Calculated properties

## Rb3ScSb2Se6 in C2/m
r2SCAN+rVV10 results
average net Bader charge per Rb atom: 0.78 e
average net Bader charge per Sc atom: 1.81 e
average net Bader charge per Sb atom: 1.09 e
average net Bader charge per Se atom: -1.05 e

## BiScO3 in Pnma
r²SCAN results
average net Bader charge per Bi atom: 1.91 e
average net Bader charge per Sc atom: 2.10 e
average net Bader charge per O atom: -1.34 e

## silver sulfobromide (Ag3SBr) in #63
r²SCAN results
average net Bader charge per Ag atom: 0.45 e
average net Bader charge per S atom: -0.77 e
average net Bader charge per Br atom: -0.58 e

## IrTiP in #11
r²SCAN results
average net Bader charge per Ti atom: 1.51 e
average net Bader charge per Ir atom: -0.81 e
average net Bader charge per P atom: -0.70 e

## Y6GeAs3S2 in C2/m
r²SCAN results
average net Bader charge per Y atom: 1.80 e
average net Bader charge per Ge atom: -2.04 e
average net Bader charge per As atom: -1.88 e
average net Bader charge per S atom: -1.56 e

## AlIr2Mg2 in #71
r²SCAN results
average net Bader charge per Mg atom: 1.61 e
average net Bader charge per Ir atom: -2.58 e
average net Bader charge per Al atom: 1.95 e

## La3YTe6 in P21/c
r2SCAN+rVV10 results
average net Bader charge per La atom: 1.75 e
average net Bader charge per Y atom: 1.85 e
average net Bader charge per Te atom: -1.18 e

## Rh3BaBAs in #63
r²SCAN results
average net Bader charge per Ba atom: 1.21 e
average net Bader charge per Rh atom: -0.38 e
average net Bader charge per B atom: 0.12 e
average net Bader charge per As atom: -0.20 e

## CuMg2P2O8 in #2
r2SCAN+U results
average net Bader charge per Cu atom: 1.28 e
average net Bader charge per Mg atom: 1.78 e
average net Bader charge per P atom: 3.88 e
average net Bader charge per O atom: -1.58 e

## NiMgCuF6 in #102
r2SCAN+U results
average net Bader charge per Cu atom: 1.48 e
average net Bader charge per Mg atom: 1.80 e
average net Bader charge per Ni atom: 1.51 e
average net Bader charge per F atom: -0.80 e

## RuLa2Ba in #59
r²SCAN results
average net Bader charge per Ba atom: 0.41 e
average net Bader charge per La atom: 0.72 e
average net Bader charge per Ru atom: -1.85 e

## Zn13Pt2 in #2
r²SCAN results
average net Bader charge per Pt atom: -1.10 e
average net Bader charge per Zn atom: 0.17 e